First-principles data

Q: What does SevenNet-l3i5 (machine-learned potential) give for the (100) surface of Zn5Se4Te (space group I-4m2) (8.1 Å film)?
A: The surface formation energy is 0.31 J/m2.

Q: What does GGA-PBE give for the (001) surface of CoCu2 (space group I4/mmm) (11.0 Å slab) (remark: doubtful: it includes the strain energy of another functional's geometry)?
A: The surface formation energy is 1.55 J/m2.

Task: estimate the r²SCAN+rVV10 result for the (010) surface of PbSnTe2 (space group C2/m) (11.5 Å slab) (remark: doubtful: it includes the strain energy of another functional's geometry).
Answer: surface formation energy 0.51 J/m2

Task: estimate the RPBE result for the (010) surface of Ga3P2Sb (space group Imm2) (18.2 Å film).
Answer: surface formation energy 0.65 J/m2

Task: estimate the PW91 result for the (100) surface of Ag3Sn (space group Pmmn) (4.8 Å slab).
Answer: surface formation energy 0.74 J/m2

Task: estimate the WC result for the (010) surface of PbCd4S5 (space group C2/m) (7.8 Å slab).
Answer: surface formation energy 0.67 J/m2

Q: What does vdW-DF-C09 give for the (100) surface of Cs2FI (space group P4/mbm) (17.4 Å film)?
A: The surface formation energy is 0.25 J/m2.

Task: estimate the MACE-MPA-0 (machine-learned potential) result for the (001) surface of GeSiO4 (space group P2/c) (4.7 Å slab).
Answer: surface formation energy 0.62 J/m2

Task: estimate the PET-OMat-S (machine-learned potential) result for the (010) surface of AlBNP (space group Cm) (7.7 Å slab).
Answer: surface formation energy 0.71 J/m2

Q: What does optB88-vdW give for the (100) surface of Nb2AsP (space group Imm2) (5.0 Å slab) (remark: doubtful: it includes the strain energy of another functional's geometry)?
A: The surface formation energy is 2.51 J/m2.

Q: What does PET-OMAD-S (machine-learned potential) give for the (11-20) surface of YSc (space group P-6m2) (10.3 Å slab)?
A: The surface formation energy is 1.07 J/m2.

Task: estimate the GGA-PBEsol result for the (11-20) surface of GaBSb2 (space group R3m) (4.0 Å slab).
Answer: surface formation energy 0.48 J/m2

Task: estimate the DFT-LDA result for the (100) surface of Ca2Au2Pb (space group P4/mbm) (4.0 Å film) (remark: doubtful: it includes the strain energy of another functional's geometry).
Answer: surface formation energy 1.00 J/m2

Task: estimate the GGA-PBE result for the (100) surface of MgZn4O5 (space group I-4) (3.6 Å slab) (remark: doubtful: it includes the strain energy of another functional's geometry).
Answer: surface formation energy 1.96 J/m2

Task: estimate the GGA-PBEsol result for the (11-20) surface of hexagonal yttrium disilicide (6.1 Å slab).
Answer: surface formation energy 0.83 J/m2

Q: What does rigid-ion Morse (force field) give for the (001) surface of rock-salt barium oxide (5.5 Å slab)?
A: The surface formation energy is 0.58 J/m2.